Calculations on SnF3 [C2/c] with HSE06 hybrid DFT yield a calculated direct gap E<sub>g</sub>^dir of 4.99 eV and a calculated band gap including spin-orbit coupling of 4.98 eV.
Calculations on RbMg₃AuTe₄ (rubidium magnesium gold telluride) [R3̄m] with HSEsol yield a calculated direct gap E<sub>g</sub>^dir of 2.34 eV, a calculated band gap including spin-orbit coupling of 2.05 eV, a density of 4.63 g/cm3 and an energy above the convex hull of competing phases of 19 meV atom⁻¹.
Calculations on TiFeIrAl [F-43m] with HSE06 hybrid DFT yield a calculated direct gap E<sub>g</sub>^dir of 1.76 eV.
Calculations on CsTaF<sub>6</sub> [R-3] with r2SCAN meta-GGA yield a calculated direct gap E<sub>g</sub>^dir of 7.20 eV.